DFT results

* the reaction Mo(C6H6)2(g) + 2 SiH4(g) → MoSi2(s) + C6H6(g) + 3 C2H2(g) + 4 H2(g): rev-vdW-DF2 (remark: this method missed its lab check, putting depositions too far uphill) electronic reaction energy 3.87 eV, reaction free energy with each gas at 1 bar (200 °C) 0.09 eV, reaction free energy with each gas at 1 bar (300 °C) -0.62 eV, reaction free energy with each gas at 1 bar (400 °C) -1.34 eV
* the reaction TaCp(CO)4(g) + 2 SiH3N(CH3)2(g) → TaSi2(s) + 2 CH3NCH2(g) + 5/2 C2H4(g) + 4 CO(g) + 3/2 H2(g): RPBE//rev-vdW-DF2 (remark: this method missed its lab check, putting depositions too far uphill) electronic reaction energy 3.96 eV, reaction free energy with each gas at 1 bar (200 °C) -1.14 eV, reaction free energy with each gas at 1 bar (300 °C) -2.12 eV, reaction free energy with each gas at 1 bar (400 °C) -3.10 eV
* reaction 4/3 Al(CH3CH(CH2)CH3)3(g) + 1/2 [RhCl(CO)2]2(g) → RhAl(s) + 1/3 AlCl3(g) + 4 CH3C(CH2)CH3(g) + 2 CO(g) + 2 H2(g): r2SCAN+rVV10//rev-vdW-DF2 (remark: this method missed its lab check, putting depositions too far uphill) electronic reaction energy 1.57 eV, reaction free energy with each gas at 1 bar (200 °C) -3.59 eV, reaction free energy with each gas at 1 bar (300 °C) -4.51 eV, reaction free energy with each gas at 1 bar (400 °C) -5.44 eV
* 5 MoO2Cl2 + 3 SiCl4 + 21 H2 → Mo5Si3 + 22 HCl + 10 H2O (Mo5Si3 solid, all other species gaseous): optB88-vdW//rev-vdW-DF2 (remark: this method missed its lab check, putting depositions too far uphill) electronic reaction energy 10.99 eV, reaction free energy with each gas at 1 bar (200 °C) 9.71 eV, reaction free energy with each gas at 1 bar (300 °C) 9.06 eV, reaction free energy with each gas at 1 bar (400 °C) 8.44 eV